Calculated properties

[PBEsol+D3(BJ)] Zn3SeTe2 (I-4m2), neutral Te vacancy, 30-atom cell, from the pure elements (remark: doubtful: it includes the strain energy of another functional's geometry): formation energy E_f = 3.2 eV
[PBEsol+U] AlVC₂ (P6₃mc), N substitutional on C (next to 1 Al and 3 V), N doping level: 6.25% (remark: doubtful): net spin magnetic moment per cell = 0.250 μ_B, largest on-site spin moment = 0.104 μ_B
[EAM (force field)] Ag₃Pt (Pm3̄m): VRH shear modulus G = 44.21 GPa, Young's modulus (Voigt–Reuss–Hill average) = 120.1 GPa, alloy formation energy referenced to the Fm3̄m phases of silver and platinum = 239.8 meV atom⁻¹, ν_VRH = 0.358, longitudinal wave velocity of the polycrystalline aggregate = 3.849 km s⁻¹, polycrystalline shear wave velocity = 1.809 km s⁻¹
[r2SCAN+D4] InAlSSe (Pm): directionally averaged hole effective mass (harmonic mean) = 0.419 m0
[GGA-PBEsol] MnSb₂F₁₂, 2D form: electron affinity χ = 6.2 eV
[PBE0] Ag₂CeYSe₄(100) (C2/m), 18.5 Å thick film: electron affinity χ = 2.9 eV
[PET-OMat-S (machine-learned potential)] SiGe₂C₅ (I4̄2m): E_form = 0.4 eV atom⁻¹
[GGA-PBEsol] ScInAlN3 (P3m1), neutral N vacancy (next to 3 Al and 3 Sc), 24-atom cell: mean outward displacement of first-shell atoms from the defect site = 0.053 Å, largest host-atom relaxation distance = 0.077 Å
[WC] TaTiB₄ (P6/mmm): N(E) within ~0.4 eV of E_F = 0.244 states/eV per atom
[GGA-PBE] Mg₂SSe (P3m1): calculated VBM–CBM gap = 2.7 eV
[GGA-PBEsol] Li4Ti2SiGeO10 (P-4m2): average high-frequency dielectric constant = 3.683, static refractive index n(0) averaged over directions = 1.919, optical birefringence (extraordinary minus ordinary) = -0.073
[PBE+D3] Ga₅AlP₃Sb₃ (P3m1), neutral P self-interstitial, supercell of 36 atoms: calculated HOMO-LUMO gap = 0.000 eV